Calculated properties

transition-state theory on RPBE with r2SCAN+rVV10's prefactor run on isolated Ag(ads) on biaxially strained Cu(110) (ε = −1.5%, compressive) (remark: not checked against measurements; the prefactor is assumed, and may be tenfold off) finished: kex per path, adatom ↔ surface atom (T = 25 °C) = 2.3e+06 s⁻¹, kex per path, adatom ↔ surface atom (T = 100 °C) = 3.4e+07 s⁻¹, kex per path, adatom ↔ surface atom (T = 250 °C) = 7.7e+08 s⁻¹, kex per path, adatom ↔ surface atom (T = 400 °C) = 4.3e+09 s⁻¹
transition-state theory on r2SCAN+rVV10 run on Ti/Ag(110) (single adatom) (remark: this method missed its lab check on barriers; the adatom is metastable, as it's lower once it enters or rearranges the surface; the prefactor is assumed, and may be tenfold off) finished: kex per path, adatom ↔ surface atom (T = 25 °C) = 1.5e+09 s⁻¹, kex per path, adatom ↔ surface atom (T = 100 °C) = 7.6e+09 s⁻¹, kex per path, adatom ↔ surface atom (T = 250 °C) = 4.8e+10 s⁻¹, kex per path, adatom ↔ surface atom (T = 400 °C) = 1.3e+11 s⁻¹